An O atom (bonded to 4 Zn at 1.90 to 1.99 Å) in amorphous In-Ga-Zn oxide (In:Ga:Zn = 2:1:3) (defect-free, quenched sample 7) was studied in HSE06 on r2SCAN geometries (remark: such values missed their lab check; a learned potential made the glass), where its ¹⁷O QCC (C_Q) equals 1.71 MHz.
an O vacancy with added 2 H near the interface of amorphous HfO2 on monolayer WS2 (1.1 Å into the amorphous HfO2 from interface 1) was studied in r2SCAN+rVV10 (remark: one site in one model; one charge is only metastable; the passivant doesn't stay bonded at the defect; the same calculation in HSE06 missed its lab check), where its thermodynamic charge transition level ε(+3/+2) relative to the valence band maximum of monolayer WS2 equals -0.07 eV.
Within HSE06 ΔSCF, an O atom (bonded to 2 Si at 1.61 to 1.65 Å with an angle of 138°; 4.7 Å from the defect's centre; 1.0 Å into the amorphous SiO2 from the Si0.75Ge0.25/SiO2 interface at the channel's upper face) at an O vacancy with added 2 F (charge 0; 0.2 Å into the Si0.75Ge0.25 from the Si0.75Ge0.25/SiO2 interface at the channel's upper face) in a stack of HfO2/SiO2 on (001) Si0.75Ge0.25 coherently strained to silicon (remark: atoms' shifts narrowly missed their lab check; one small model of the interface; the alloy is an ordered stand-in) is found to have a ΔBE of O 1s (reference: mean line inside the a-SiO2 on top of the channel, defect absent) of -0.86 eV.
Within rev-vdW-DF2, the reaction SiN(CH3)2* → N(CH3)2* + Si* on Ru/Si-terminated CsCl-type RuSi(110) precovered with 14.4 Si per nm² (slab cell with a surface area of 0.97 nm²) (remark: the surface itself rearranges) is found to have a length of the breaking N-Si bond in the transition state of 2.39 angstrom, a TS imaginary mode frequency with a frozen slab (absolute value) of 125 cm⁻¹, a net Bader charge of the adsorbate at the transition state of -0.38 e and an E_ZPE(TS) − E_ZPE(IS) of -0.03 eV.
an O vacancy near the a-SiO2/monolayer-MoS2 interface (2-coordinate site (bonded to Si) in a-SiO2, 6.5 Å away from interface 2, electron chemical potential at the single-layer MoS2 VBM, O2 molecules as reservoir) was studied in r2SCAN+rVV10 (remark: one site in one model; a nearby site is lower; a lower state of another sort isn't counted; not converged with the cell's size; not checked against measurements), where its ΔEf, charge state +1 equals 7.83 eV.
Within r2SCAN molecular dynamics, the recoil ejection of Br from the surface of OH-bearing amorphous InGaZnO4 in reconstructed form, with OH exchanged for Br at 0.9 per nm² (one trajectory with 4.526 eV imparted along the outward normal to the topmost atom, Br, held to the surface by 1 Br-In bond, 1.16 nm² surface cell at 0 K) (remark: a learned potential made the glass) is found to have a F_restoring on Br at t = 16.3 fs of 1.45 eV/Å, a F_restoring on Br at t = 32.8 fs of 1.48 eV/Å, a F_restoring on Br at t = 52.3 fs of 1.25 eV/Å, a F_restoring on Br at t = 73.3 fs of 0.97 eV/Å, a F_restoring on Br at t = 97.3 fs of 0.65 eV/Å and a F_restoring on Br at t = 122.8 fs of 0.41 eV/Å.
An O atom (bonded to 1 In and 3 Zn; 3.18 Å from the defect) (the higher in shift of 2 such) at an O vacancy holding one H (charge -1; as H on metal; the missing O was bonded to 3 In and 2 Zn; nearest metals In at 1.8 Å, Zn at 2.1 Å, In at 2.3 Å, In at 2.8 Å and Zn at 2.9 Å) in amorphous In-Zn oxide (In:Zn = 1:2) was studied in r²SCAN (remark: not checked against measurements; a learned potential made the glass; it may ionize in a larger cell; metals trap two of the electrons, and in HSE06 such forms are almost never as stable as charge +1; without the cell's charged background, about 0.2 eV higher per unit of positive charge; with the core hole its sign may differ), where its initial-state O 1s core-level binding energy shift relative to the O average in the defect-free film equals 0.41 eV and its initial-state oxygen 1s core-electron binding energy minus that of the same atom without the defect equals 0.17 eV.
Within RPBE ΔSCF on r2SCAN+rVV10 geometries, a C atom (bonded to 2 C and 2 Co) of intact adsorbed dicobalt hexacarbonyl tert-butylacetylene on bare cubic TaN(100), distorted (coverage 0.65 per nm²) (remark: not checked against measurements; the thin slab distorts; the surface is metastable, as it has a lower form; a lower magnetic state wasn't used; partly dissociated, with a bond stretched by over 18%; the slab is probably too thin, so it may be 0.4 eV off) is found to have a core-level C 1s binding-energy shift (relative to C bonded to 2 C and 2 Co in gaseous CCTBA, after adding the adsorbate-free surface's work function) of -3.38 eV.
Within rev-vdW-DF2, the Si3H8* + Cl* → SiH3SiH2SiH2* + HCl* step on the (0001) surface of Ti5Si3 with mixed Si/Ti termination (remark: not checked against measurements; the program warned about an electronic state; an adsorbate has partly split) is found to have a reaction energy E_rxn, non-interacting separate adsorbates of 1.73 eV.
polar orthorhombic (Pca21) Hf0.5Zr0.5O2 with Ti on 12.5% of the cation sites ((001) film, +2% biaxial strain, Hf14Zr14Ti4O64 SQS cell, homogeneous polarization switching via Pbcm with O crossing the cation planes) was studied in r2SCAN+rVV10 (remark: this method missed its lab check; real films switch at far lower fields), where its intrinsic switching field from the maximum slope of the energy path, forward equals 14.1 MV/cm and its intrinsic coercive field from the maximum slope of the switching path, backward equals 13.9 MV/cm.
An In atom (bonded to 6 O; 2.50 Å from the defect) at interstitial H (charge -1; as a hydroxyl; nearest metals In at 2.5 Å, In at 2.5 Å, In at 2.7 Å, Zn at 2.8 Å and In at 2.9 Å) in amorphous In-Zn-O with In:Zn = 1:1 was studied in LAK on r2SCAN geometries (remark: such values missed their lab check, which had only other elements; a learned potential made the glass; it may ionize in a larger cell; metals trap two of the electrons, and in HSE06 such forms are almost never as stable as charge +1), where its C_Q(¹¹⁵In) equals 135 MHz.
NO/Ge(100)-(2×1)-H (one H bonded to each dimer atom) (molecular adsorption, coverage 0.78 nm⁻²) was studied in r2SCAN+rVV10 (remark: at best metastable, as a reacted form is lower in r2SCAN+rVV10), where its Q_Bader(adsorbate), net equals -0.11 e, its E_vac(after adsorption) − E_vac(before adsorption) equals 0.06 eV and its adsorbate magnetic moment, Hirshfeld spin analysis, magnitude equals 0.95 Bohr magnetons.
A Ru atom (bonded to 4 O, and to 2 O of the surface) of intact adsorbed RuO4 on hydroxylated monoclinic HfO2(-111), with 2.3 terminal OH, 2.3 bridging OH and 2.3 H2O per nm² (coverage 0.76 per nm²) was studied in r2SCAN on r2SCAN+rVV10 geometries (remark: a bond of the surface opens), where its net Bader charge of the ruthenium atom in the ground state equals 2.26 e.
Pt on Zr's site in rock-salt ZrN (Fm-3m) was studied in r²SCAN (remark: not checked against measurements), where its algebraically smallest eigenvalue of Pij, the elastic dipole tensor (positive if the crystal expands) equals 6.3 eV, its intermediate eigenvalue of the elastic dipole tensor (positive for lattice expansion) equals 7.1 eV and its maximum eigenvalue of the elastic dipole tensor Pij (positive = expansive) equals 11.1 eV.
Within rev-vdW-DF2, Zr-doped Ta(110) (one substitutional dopant, site 2.2 Å below the surface) (remark: this method missed its lab check on pure metals) is found to have a Zr_Ta defect formation energy with chemical potentials from solid Zr and solid Ta of 0.50 eV and an energy of the impurity at this site relative to the same kind of site 4.6 Å deep (negative means more stable here) of 0.03 eV.
Within r²SCAN, an In atom (bonded to 5 O; 2.93 Å from the defect) at an O vacancy (charge +2; the missing O was bonded to 3 In; nearest metals In at 2.7 Å, In at 2.7 Å, Ga at 2.8 Å, In at 2.9 Å and In at 3.2 Å) in amorphous In-Ga oxide (In:Ga = 1:1) (remark: such values missed their lab check, which had only other elements; a learned potential made the glass) is found to have a C_Q(¹¹⁵In) of 260 MHz and an electric-field-gradient (EFG) asymmetry η of 0.74.